formula & symmetry & case & functional & remark & result \\
\hline
amorphous SiO$_{2}$ capped with amorphous HfO$_{2}$ & - & O atom (bonded to 3 Hf at 2.02 to 2.11 Å; 2.3 Å from the defect's centre; 1.2 Å into the amorphous HfO2 from the interface) at interstitial H (charge -1; 3.0 Å into the amorphous HfO2 from the interface) in a stack & PBEsol ΔSCF on HSE06 geometries & atoms' shifts narrowly missed their lab check; one small model of the interface & core-level O 1s binding-energy shift (relative to the same atom without the defect) -0.54 eV; initial-state part of the O 1s shift (relative to the same atom without the defect) -0.47 eV; final-state (screening) part of the O 1s shift (relative to the same atom without the defect) -0.07 eV \\
amorphous InGaZnO$_{4}$ & - & O atom (neighbours Ga at 1.97 Å (which has 4 O), Zn at 2.03 Å (5 O), In at 2.09 Å (5 O), In at 2.33 Å (4 O); 2.39 Å from the defect) at an O vacancy (charge 0; the missing O was bonded to 1 In, 2 Ga and 1 Zn; nearest metals In at 1.6 Å, Zn at 2.0 Å, Ga at 2.3 Å, Ga at 2.5 Å and Ga at 2.8 Å) & HSE06 ΔSCF on r²SCAN geometries & not checked against measurements; a learned potential made the glass & core-level O 1s binding-energy shift (relative to its element's mean in the defect-free film) -0.19 eV \\
SiO2 on the polar faces of GaN & - & O atom (bonded to 3 Si at 1.72 to 1.81 Å; 4.6 Å from the defect's centre; 3.0 Å into the amorphous SiO2 from the interface at the Ga face (0001) of GaN) at an O vacancy (charge +2; 1.2 Å into the amorphous SiO2 from the interface at the Ga face (0001) of GaN) in a stack & PBEsol ΔSCF on HSE06 geometries & atoms' shifts narrowly missed their lab check; one small model of the interface; atoms move off their sites & core-level O 1s binding-energy shift (relative to the same atom without the defect) 2.65 eV; initial-state part of the O 1s shift (relative to the same atom without the defect) 2.98 eV; final-state (screening) part of the O 1s shift (relative to the same atom without the defect) -0.33 eV \\
am-Al$_{2}$O$_{3}$ with a surface OH concentration of 7.2 per nm² & - & O atom (bonded to C and Hf, and to Al of the surface; O-C 1.42 Å, O-Hf 2.33 Å, O-surface Al 1.85 Å) of intact adsorbed Hf(OMe)4, adsorbate coverage of 0.90 per nm² & HSE06 ΔSCF on r²SCAN+rVV10 geometries & not checked against measurements; one small patch, and a learned potential made the glass; the surface is metastable, as it has a lower form; partly dissociated, with a bond stretched by over 18%; a bond of the surface opens & core-level O 1s binding-energy shift (relative to O bonded to C and Hf in gaseous Hf(OMe)4) -0.30 eV \\
bixbyite In2O3 & Ia-3 & Hf on In's site next to interstitial O, charge -1, on the In site with 6 O at 2.13 to 2.23 Å, atom: O with 1 Hf at 2.02 Å, 3 In at 2.14 to 2.38 Å and 4 O at 2.46 to 2.58 Å, part of the defect & r²SCAN ΔSCF & such values missed their lab check & core-level O 1s binding-energy shift (relative to the perfect crystal) -1.45 eV; initial-state part of the O 1s shift (relative to the perfect crystal) -1.63 eV; final-state (screening) part of the O 1s shift (relative to the perfect crystal) 0.18 eV \\
amorphous In-Ga-Zn oxide (In:Ga:Zn = 3:2:1) & - & O atom (of a hydroxyl; neighbours In at 2.10 Å (which has 5 O), Zn at 2.17 Å (5 O), In at 2.41 Å (4 O); H at 0.979 Å; 0.98 Å from the defect) at interstitial H (charge -1; as a hydroxyl; nearest metals Zn at 2.3 Å, In at 2.5 Å, Ga at 2.6 Å, In at 2.8 Å and In at 3.4 Å) & HSE06 ΔSCF on r²SCAN geometries & a learned potential made the glass; it may ionize in a larger cell; metals trap two of the electrons, and in HSE06 such forms are almost never as stable as charge +1; without the cell's charged background, about 0.2 eV higher per unit of positive charge & core-level O 1s binding-energy shift (relative to its element's mean in the defect-free film) 1.09 eV \\
amorphous phase of In-Ga-Zn-O with 2:1:2 cation stoichiometry & - & O atom (neighbours In at 2.05 Å (which has 6 O), In at 2.14 Å (5 O), In at 2.17 Å (4 O); 2.58 Å from the defect) at an O vacancy holding two H (charge 0; as two H on metals; the missing O was bonded to 2 In and 2 Zn; nearest metals In at 2.2 Å, In at 2.2 Å, Zn at 2.6 Å, Zn at 3.1 Å and In at 3.7 Å) & r²SCAN ΔSCF & not checked against measurements; a learned potential made the glass & core-level O 1s binding-energy shift (relative to its element's mean in the defect-free film) -0.78 eV \\
dried amorphous SiO2, with strained, exposed Si and 1.4 free OH per nm² & - & O atom (bonded to H and C; donating an H bond to O) of intact adsorbed CF3COOH, coverage 0.69 per nm² & r²SCAN ΔSCF on r²SCAN+rVV10 geometries & not checked against measurements; one small patch, and a learned potential made the glass; the surface is metastable, as it has a lower form; at best metastable, as a reacted form is lower; less sure, as electrons probably drifted into a level that the hole pulls down & core-level O 1s binding-energy shift (relative to O bonded to H and C in gaseous CF3COOH) -0.25 eV; final-state (screening) part of the O 1s shift (relative to O bonded to H and C in gaseous CF3COOH) -1.40 eV \\
SiO$_{2}$-on-silicon system with (001) substrate orientation & - & O atom (bonded to 1 Si at 1.64 Å and 1 As at 1.80 Å with an angle of 134°; bonded to the added As; 1.9 Å into the amorphous SiO2 from the interface) at a Si dangling bond (backed by three O) with As in place of the Si (charge 0; 3.0 Å into the amorphous SiO2 from the interface) in a stack & r²SCAN ΔSCF on HSE06 geometries & atoms' shifts narrowly missed their lab check; one small model of the interface & core-level O 1s binding-energy shift (relative to the same atom without the defect) -0.49 eV \\
amorphous InGaZn$_{4}$O$_{7}$ capped with amorphous Al$_{2}$O$_{3}$ & - & O atom (bonded to 2 Al at 1.80 to 1.88 Å and 1 Zn at 1.90 Å; 2.8 Å from the defect's centre; 0.1 Å into the amorphous InGaZn4O7 from the interface) at C on O's site with added H (charge +4; spin moment 1 μB; 1.6 Å into the amorphous InGaZn4O7 from the interface) in a stack & PBEsol ΔSCF on HSE06 geometries & atoms' shifts narrowly missed their lab check; one small model of the interface; the mean of any spin-split line; includes a wider rearrangement of the stack; a lower structure may be missing & core-level O 1s binding-energy shift (relative to the same atom without the defect) 0.46 eV \\
B4 ZnO & - & complex formed by a vacancy on the oxygen sublattice and nitrogen at the oxygen position, charge +1, atom: O with 4 Zn at 1.89 to 2.02 Å, 3.2 Å from the defect & PBEsol ΔSCF on r²SCAN geometries & such values missed their lab check & core-level O 1s binding-energy shift (relative to the perfect crystal) 0.60 eV \\
pristine TiN(100) & - & O atom (bonded to C) of intact adsorbed CO, adsorbate coverage of 0.86 per nm² & r²SCAN ΔSCF on r²SCAN+rVV10 geometries & not checked against measurements & core-level O 1s binding-energy shift (relative to O bonded to C in gaseous CO, after adding the adsorbate-free surface's work function) -6.86 eV; initial-state part of the O 1s shift (relative to O bonded to C in gaseous CO, after adding the adsorbate-free surface's work function) -1.14 eV; final-state (screening) part of the O 1s shift (relative to O bonded to C in gaseous CO, after adding the adsorbate-free surface's work function) -5.72 eV \\
amorphous phase of In-Ga-Zn-O with 2:1:1 cation stoichiometry & - & O atom (of a hydroxyl; neighbours In at 2.20 Å (which has 5 O), In at 2.27 Å (6 O), In at 2.42 Å (6 O); H at 0.970 Å; 0.97 Å from the defect) at interstitial H (charge +1; as a hydroxyl; nearest metals In at 2.6 Å, In at 2.7 Å, In at 2.7 Å, Zn at 2.8 Å and Ga at 3.2 Å) & HSE06 ΔSCF on r²SCAN geometries & a learned potential made the glass; without the cell's charged background, about 0.2 eV higher per unit of positive charge & core-level O 1s binding-energy shift (relative to its element's mean in the defect-free film) 2.27 eV \\
amorphous phase of In-Ga-Zn-O with 1:1:4 cation stoichiometry & - & O atom (neighbours Ga at 1.81 Å (which has 4 O), Zn at 1.94 Å (4 O), Ga at 1.98 Å (4 O); 2.94 Å from the defect) at an O vacancy (charge 0; the missing O was bonded to 1 In, 1 Ga and 2 Zn; nearest metals Ga at 1.6 Å, Zn at 1.7 Å, In at 2.4 Å, Zn at 2.6 Å and Zn at 3.3 Å) & LAK ΔSCF on r²SCAN geometries & not checked against measurements; a learned potential made the glass & core-level O 1s binding-energy shift (relative to its element's mean in the defect-free film) -0.34 eV \\
monoclinic ZrO$_{2}$($\bar{1}$11) hydroxylated to 4.5 bridged OH groups/nm² & - & O atom (in CH3O3S; bonded to S; accepting an H bond from O) of reacted MeSO3H (split into CH3O3S (on Zr) and H (on O)), adsorbate coverage of 0.75 per nm² & r²SCAN ΔSCF on r²SCAN+rVV10 geometries & not checked against measurements; other products may be lower & core-level O 1s binding-energy shift (relative to O bonded to S in gaseous MeSO3H) -1.38 eV; initial-state part of the O 1s shift (relative to O bonded to S in gaseous MeSO3H) 0.13 eV; final-state (screening) part of the O 1s shift (relative to O bonded to S in gaseous MeSO3H) -1.51 eV \\
monoclinic HfO$_{2}$($\bar{1}$11) hydroxylated to 2.3 bridged and 2.3 terminal OH groups/nm² & - & O atom (bonded to C and Hf; accepting an H bond from O) of intact adsorbed Hf(OMe)4, adsorbate coverage of 0.76 per nm² & HSE06 ΔSCF on r²SCAN+rVV10 geometries & not checked against measurements; a bond of the surface opens & core-level O 1s binding-energy shift (relative to O bonded to C and Hf in gaseous Hf(OMe)4) -0.89 eV \\